When fcc In is calculated with MACE-MPA-0 (machine-learned potential), the longitudinal wave speed cL in a polycrystal is 2.186 km s⁻¹, the polycrystalline transverse sound velocity is 0.683 km s⁻¹ and the θD from elastic constants is 77.05 K. In experiments on In (I4/mmm), the longitudinal speed of sound is 2.56 km/s (polycrystal, 293 K) and the transverse speed of sound is 0.74 km/s (293 K). In experiments on In (phase not stated), the Debye temperature is 108 K (mostly from low-temperature calorimetry).
We ran PBEsol on SrSnS3 [Pnma, no. 62] (+4.5% uniaxial strain along [100]) and found that its electron band mass is 0.55 m0.